Computed values

1. CuCmO2 (space group R-3m, no. 166): r2SCAN+U largest atomic moment 6.40 μB, magnetisation 0.00 T, lead of parallel spins over the best other order -23 meV per magnetic atom
2. TlIn7S8 (space group R3m, no. 160): HSE06 hybrid DFT theoretical band gap with spin-orbit coupling 1.44 eV
3. Nb2ON2F (space group I4/mmm, no. 139): r2SCAN meta-GGA energy of formation -2.0 eV/atom
4. Zn4Be3Si3O13 (space group P-43n, no. 218), temperature: 300: r2SCAN meta-GGA lattice thermal conductivity along c at 300 K by the Boltzmann equation in r2SCAN 18.93 W/(m K), ratio of the lattice thermal conductivity to the linear expansion at 300 K in r2SCAN 4.95 MW/m